First-principles data

Crystal; Space group; Case; Functional; Remark; Result; observed
Ag2Cu2TiSe4; I-42m; -; DFT-r2SCAN; -; E_f -0.6 eV atom⁻¹; -
YAuF6; R-3; -; DFT-r2SCAN; doubtful: it relaxed to a cell whose proportions differ from the given one's by over 8%; DOS near EF (about ±0.2 eV) 1.128 states/eV per atom; -
TiAu2Al; P63/mmc; -; r2SCAN+SOC; -; V/N 17 Å³ per atom; -
wurtzite MgTe; P63mc; -1.5% biaxial strain in the (0001) plane; DFT-PBEsol; without LO-TO splitting; highest optical phonon frequency at Γ 270 cm⁻¹; -
germanium carbide; P42/mnm; -; rev-vdW-DF2; -; V/N 13 Å³ per atom; -
Li2Ca2PAs; P-6m2; -; DFT (LDA); without LO-TO splitting; highest optical phonon frequency at Γ 471 cm⁻¹; -
TiNb3C2P2; P3m1; -; DFT-HSE06; without LO-TO splitting; highest optical phonon frequency at Γ 643 cm⁻¹; -
WC-type ZrSe; -; -; BEEF-vdW; -; V/N 20 Å³ per atom; -
silver aluminum disulfide; P42/m; -; DFT-r2SCAN; -; computed energy band gap 3.4 eV; AgAlS2 (chalcopyrite, I-42d): band gap = 3.13 eV
CsRbCaCl4; I4mm; -1.2% biaxial strain in the (001) plane; DFT (LDA); -; computed energy band gap 5.0 eV; -
TlAlS2; C2/c; -; DFT-PBEsol; -; wavenumber of the lowest-lying optical phonon at the Brillouin zone centre (negative if imaginary) 25.97 cm⁻¹; -
orthorhombic ZnSiN2; Pna21; +1% biaxial strain in the (001) plane, other dimensions held; DFT-PBEsol; without LO-TO splitting; highest optical phonon frequency at Γ 906 cm⁻¹; -
ScY2LuO6; P3m1; -; DFT-PBEsol; -; "wavenumber of the lowest-lying optical phonon at the Brillouin zone centre (negative if imaginary) 75.78 cm⁻¹; relative permittivity εr (electronic contribution, averaged over directions) 4.710; polarization-averaged long-wavelength refractive index 2.170; birefringence (ne − no) -0.053"; -
Na2H2ClF3; Pm; -; r2SCAN+D3(BJ)-ATM; doubtful; hole effective mass (harmonic mean over directions) 1.798 m_0; -
zinc-blende GaAs; F-43m; -; N12-SX; -; computed energy band gap 1.4 eV; band gap = 1.43 eV (sphalerite, at Γ)
Co4N; Pm-3m; -; HSEsol; doubtful: the cells may be in different spin or electronic states, so their differences needn't come from the stated change; magnetic moment 1.4 μB/atom; -